Calculated properties

Task: estimate the DFT (r2SCAN) result for ZnAuPd3 [C2/c].
Answer: average volume per atom 15.1 Å^3/atom

Q: What does SevenNet-0 (machine-learned potential) give for GaPt2Zr [P4_2/mmc]?
A: The B_0 is 181 GPa.

Task: estimate the DFT (PBEsol) result for Rh2MgCa2 [Immm].
Answer: average volume per atom 20.8 Å^3/atom

Task: estimate the DFT (LDA) result for 2H graphite (C) ([11-20]–[0001] shear strain: +3%).
Answer: elastic strain energy 0.132 meV per atom and shear stress σ_s 0.166 GPa

Task: estimate the r2SCAN+rVV10 result for Ag5ZrMg4 [P4/mmm] ((110)-plane biaxial strain: -0.5%).
Answer: theoretical E_g 0.00 eV

Task: estimate the hybrid DFT (HSE06) result for Gd2CuO4 [I4/mmm] (-2.4% uniaxial strain along [100]).
Answer: theoretical E_g 0.00 eV
Experimentally, unstrained Gd2CuO4 (I4/mmm) has an optical gap of 1.36 eV.

Task: estimate the DFT (PBEsol) result for NiCo7Ir2 [P3m1] (at 20 GPa).
Answer: density of electronic states g(E) within roughly 0.2 eV on either side of the Fermi level 1.067 states/eV per atom, spin polarisation near the Fermi level -9.11 % and max. atomic spin moment m_s 1.601 μ_B

Task: estimate the DFT (r2SCAN) result for Cu5Pd4 [Immm].
Answer: B_0 172 GPa

Q: What does EAM (force field) give for PdAuCu3 [C2/c] (remark: without LO-TO splitting)?
A: The highest optical phonon frequency at Γ is 221 cm⁻¹.

Q: What does hybrid DFT (HSE06) give for CdHgMg2Te4 [P3m1] (in the Mg2HgZnTe4 lattice)?
A: The theoretical E_g is 1.54 eV.

Task: estimate the HLE17 result for Au2NpGe2 [I4/mmm] (remark: not the ground state).
Answer: theoretical E_g 0.00 eV

Task: estimate the DFT (LDA) result for Li2SiO3 [Cmc2_1] (remark: doubtful: it includes the strain energy of another functional's geometry).
Answer: ΔH_f -2.77 eV/atom
In the lab, Li2SiO3 (Cmc21) shows a formation enthalpy of -390 kcal/mol (298 K, crystalline, from the elements).

Q: What does N12 give for V2WS2Se4 [P3m1] ([11-20]–[1-100] shear strain: +3%)?
A: The net magnetization is 0.14 μB/atom.

Q: What does DFT (r2SCAN) give for CaO2 [I4/mmm] (at 12 GPa)?
A: The average volume per atom is 10.8 Å^3/atom.

Task: estimate the PET-OMat-S (machine-learned potential) result for Fe3MnGe4 [R3] (remark: without LO-TO splitting).
Answer: highest optical phonon frequency at Γ 302 cm⁻¹

Q: What does rVV10 give for XeF2 [I4/mmm] (at 8 GPa) (remark: without LO-TO splitting)?
A: The highest optical phonon frequency at Γ is 477 cm⁻¹.

Task: estimate the r2SCAN+D3(BJ) result for TiMo2S6 [Cm] (+1% biaxial strain in the (100) plane).
Answer: density of electronic states g(E) within roughly 0.2 eV on either side of the Fermi level 0.252 states/eV per atom, elastic strain energy 1.283 meV per atom and average in-plane stress (σ_xx + σ_yy)/2 (tensile > 0) 1.224 GPa

Q: What does MACE-MPA-0 (machine-learned potential) give for Nb2Ti2Ge3 [R-3m] (remark: doubtful: it relaxed to a cell whose proportions differ from the given one's by over 8%)?
A: The lowest ω_opt(Γ) (< 0 if imaginary) is 103.9 cm⁻¹.

Q: What does r2SCAN+D3(BJ)-ATM give for C16H16N2S4 [P-1] (at 2 GPa)?
A: The CBM effective mass is 2.03 mₑ.

Task: estimate the WC result for Cd2SnZn2Te5 [Cm] (Cm order with 53% unlike pairs) (remark: doubtful: it includes the strain energy of another functional's geometry).
Answer: ΔE relative to the Imm2 configuration -3.867 meV per atom

Task: estimate the MS2 result for Ca4SrBaP2As2 [I4mm].
Answer: theoretical min. direct gap 2.177 eV

Q: What does DFT (PBEsol) give for Zr2GeP3 [P-4m2]?
A: The theoretical E_g is 0.00 eV.

Task: estimate the DFT (r2SCAN) result for Pt6GaGe [I-42m] (+1.6% biaxial strain in the (001) plane).
Answer: lattice parameter a 5.603 Å, c 7.788 Å, mass per unit volume 17.83 g/cm3, mean distance to the closest neighbouring atom 2.568 Å, shortest Ge–X distance (X in the first shell) 2.488 Å and d_max from Ge to its first coordination shell 3.089 Å

Task: estimate the hybrid DFT (HSE06) result for BiPt4Ag4 [I4/mmm].
Answer: ΔH_f -0.02 eV/atom